Calculations on the band of the antisymmetric deformation of CH3 bonded to N (the higher in wavenumber of 2 such; 2 modes per cell) at the reacting site after the step O-H* + O-Hf(NEtMe)3* → (O)2Hf(NEtMe)2* + HNEtMe (earlier: Hf(NEtMe)4 binds at O-H and loses NEtMe as HNEtMe) on amorphous SiO2 with 4.1 OH per nm² (1.5 nm² cell) with rev-vdW-DF2 (remark: not checked against measurements; one small patch, and a learned potential made the glass; the product may have lower forms) yield an out-of-plane IR intensity per cell of 5.8 km/mol. Calculations on the band of the Ge-Cl stretch of Cl bonded to Ge (one mode per cell) at the reacting site before the step GeH4(g) + Cl* → GeH3* + HCl(g) (at a surface Ge atom next to Si) on Cl-terminated Si(001)-(2×1) (computational cell 2.4 nm² in area) with DFT (PBEsol) (remark: not checked against measurements) yield an out-of-plane IR intensity per cell of 7.7 km/mol.